Simulation summary

Crystal & Method & Remark & Binding energy of the free neutral atom to the sheet (positive if bound) [eV] \\
\hline
single-atom Ni adsorbate on free-standing penta-PdS$_2$ monolayer & r2SCAN+rVV10 & depends on the cell's size; not checked against measurements & 3.66 \\